Computed values

Pt3Bi4Te2 [P31m] | r2SCAN+rVV10 | permittivity at 633 nm (ε1): -3.6 | permittivity at 633 nm (ε2): 18